Calculated properties

| Compound | Symmetry | System | Theory | Result |
|---|---|---|---|---|
| C₆NbTa₅ | #12 | (100) slab, 4.7 Å slab | DFT-r2SCAN | work function φ 4.11 eV |
| Ta2W2CN3 | Cmm2 | neutral C vacancy, 32-atom cell | DFT (LDA) | mean radial shift ⟨Δr⟩ of the defect's first neighbours (negative if inward) -0.010 Å; largest host-atom relaxation distance 0.043 Å |
| AlN₂Sc | #123 | - | vdW-DF2 | modulus of rigidity (Hill average) 143.2 GPa; VRH Young's modulus 340.2 GPa; ΔH_mix relative to ScN (Fm-3m) and AlN (Fm-3m) 163.8 meV/atom; Poisson's ratio (Voigt–Reuss–Hill average) 0.188; longitudinal wave velocity of the polycrystalline aggregate 9.844 km/s; transverse wave speed cT in a polycrystalline solid 6.102 km/s |
| ditantalum nitride | #164 | (10-10) slab, 10.8 Å slab | DFT-PBE | average DOS within approximately ±0.2 eV of the Fermi level 0.608 states/eV per atom |
| TaNbO5 | Pm | neutral Ta vacancy, 28-atom cell | DFT-PBEsol | mean radial shift ⟨Δr⟩ of the defect's first neighbours (negative if inward) 0.121 Å; largest host-atom relaxation distance 0.585 Å |
| Al₄F₃N₃ | #5 | - | PET-MAD-S 1.6 (machine-learned potential) | modulus of rigidity (Hill average) 84.95 GPa; VRH Young's modulus 209.0 GPa; Poisson's ratio (Voigt–Reuss–Hill average) 0.230; longitudinal wave velocity of the polycrystalline aggregate 8.273 km/s; transverse wave speed cT in a polycrystalline solid 4.899 km/s; Debye characteristic temperature from elastic data 757.3 K |
| theta-Al2O3 | C2/m | (001) surface, 10.9 Å film | DFT-PBEsol | ionization potential (IP) 6.64 eV |
| As₂GaIn₂Sb | #156 | (11-20) slab, 6.6 Å slab | DFT-PBE | electron affinity (EA) 4.41 eV |